{"formula": "V_S–F pair near the amorphous HfO2/1L WS2 heterointerface", "case": "z = 1.5 Å into the WS2 monolayer, with z = 0 at interface 1", "xc": "HISS", "remark": "one site in one model; one charge is only metastable; includes a wider rearrangement of the stack; its depth differs with its charge; the same calculation in HSE06 missed its lab check", "trap energy above the valence band of 1L WS2, -2/-3 transition [eV]": 2.27}